DFT results

Task: estimate the optPBE-vdW result for a (1 1 0)-oriented surface of Ga2SiSe (I-42d) (4.0 Å film).
Answer: VBM depth below vacuum 5.43 eV